With ωB97M-V//ωB97X-D3(BJ), we obtain for gaseous IrF(CO)2 (name: dicarbonylfluoroiridium) a share of the extra electron's orbital in the relaxed anion that lies outside the free atoms' occupied shells of 9 % and a root-mean-square radius of the extra electron's orbital in the relaxed anion of 1.9 Å. With ωB97M-V//ωB97X-D3(BJ), we obtain for gaseous Co(SiH3)(CO)3 (name: tricarbonyl(silyl)cobalt) a share of the extra electron's orbital in the relaxed anion that lies outside the free atoms' occupied shells of 5 % and a root-mean-square radius of the extra electron's orbital in the relaxed anion of 2.0 Å. Calculations on gaseous Rh(SiH3)(CO)3 (name: tricarbonyl(silyl)rhodium) with ωB97M-V//ωB97X-D3(BJ) yield a share of the extra electron's orbital in the relaxed anion that lies outside the free atoms' occupied shells of 5 % and a root-mean-square radius of the extra electron's orbital in the relaxed anion of 2.3 Å. Calculations on gaseous GeMe3(OCH2CF3) (name: trimethyl(2,2,2-trifluoroethoxy)germane) with ωB97M-V//ωB97X-D3(BJ) (remark: the ion is at best metastable) yield a share of the extra electron's orbital in the relaxed anion that lies outside the free atoms' occupied shells of 6 % and a root-mean-square radius of the extra electron's orbital in the relaxed anion of 2.1 Å. With ωB97M-V//ωB97X-D3(BJ), we obtain for gaseous Ru(CO)2(PF3) (name: dicarbonyl(trifluorophosphine)ruthenium) a share of the extra electron's orbital in the relaxed anion that lies outside the free atoms' occupied shells of 8 % and a root-mean-square radius of the extra electron's orbital in the relaxed anion of 1.9 Å.